NMe3 adsorbed on fluorinated monoclinic HfO2(-111), with 18.3 F per nm², coverage 0.76 per nm², intact by r2SCAN+rVV10 (remark: the surface is metastable, as it has a lower form; a bond of the surface opens) => closest bonding distance of adsorbate N to surface Hf 2.44 Å, maximum adsorption-induced C–N bond length change 0.042 Å, maximum adsorption-induced C–H bond length change -0.013 Å
N$_{2}$H$_{4}$* on Hf/N-terminated HfN(100) by rev-vdW-DF2 (remark: the program warned about an electronic state) => shortest interfacial N–Hf bond, adsorbate N to surface Hf 2.49 Å, intra-adsorbate N–H bond length 1.03 Å, adsorbate N–N bond length 1.46 Å
NH$_{3}$(ads) on HfSi(210) (Si-term., b < c < a) by rev-vdW-DF2 => shortest interfacial N–Hf bond, adsorbate N to surface Hf 2.37 Å, intra-adsorbate N–H bond length 1.02 Å